- Li$_{4}$H$_{8}$O$_{4}$I$_{2}$BrCl (Pm): r²SCAN (remark: doubtful: it includes the strain energy of another functional's geometry) E$_{mix}$ (ref. Li$_{4}$H$_{8}$O$_{4}$Br$_{3}$Cl and Li$_{4}$H$_{8}$O$_{4}$I$_{3}$Cl, both Pm) 5.493 meV atom⁻¹
- sulvanite-type Cu$_{3}$NbS$_{4}$: GGA-PBEsol hole eff. mass (directional harmonic avg.) 0.748 m_e
- Cd$_{3}$ZnSe$_{2}$Te$_{2}$ (Cmm2): PET-MAD-S 1.6 (machine-learned potential) bulk modulus K 44 GPa
- NaLiI$_{6}$O$_{16}$ (P-4), neutral oxygen vacancy (VO) (site 2 of 4), 24 atoms per supercell, pure elements as reference: GGA-PBEsol (remark: doubtful: it includes the strain energy of another functional's geometry) defect formation energy 1.65 eV